Computed values

- γ-InSe, H_i: r²SCAN+rVV10 minimum H–In interatomic distance in charge state +1 1.88 angstrom